Calculated properties

| Compound | Case | Method | Remark | Reactive adsorption energy from the gas (negative if exothermic) [eV] |
|---|---|---|---|---|
| SiH2Cl2 adsorbed on GaN(0001) with 3/4 ML F (three F per four top Ga atoms) | coverage 0.95 per nm², reacted: split into SiH2Cl (on F and Ga) and Cl (on Ga), 1 Si-Cl bond opened | rev-vdW-DF2//r2SCAN+rVV10 | not checked against measurements; the slab has an unscreened polarization field; other products may be lower | -1.55 |
| HCOOH adsorbed on fluorinated bixbyite Y2O3(111) with 3.1 bridging F per nm² | coverage 0.52 per nm², reacted: split into CHO2 (on Y) and H (on O), 1 O-H bond opened | r2SCAN+rVV10 | not checked against measurements; other products may be lower | -2.69 |
| NF3 on an aminated monoclinic HfO2(001) slab with 3.8 bridging NH2 and 3.8 bridging OH per nm² | coverage 0.95 per nm², reacted: split into NF2 (on N) and F (on Hf), 1 F-N bond opened | RPBE-D3//r2SCAN+rVV10 | not checked against measurements; the surface is metastable, as it has a lower form; other products may be lower | -2.35 |
| AlMe2(OiPr) adsorbed on Ge(100)-(2×1), with one Cl on each dimer atom | coverage 0.78 per nm², reacted: AlC5H13OCl (with Cl from the surface, on Ge) | rev-vdW-DF2//r2SCAN+rVV10 | not checked against measurements; counts from the monomer, though the vapour can be largely dimers; other products may be lower | -0.75 |